crystal	space group	theory	abs(ΔEg) (HSE06, in-plane strain ε = +1%) [meV]
ZrSe3	P21/m	HSE06 hybrid DFT	206.7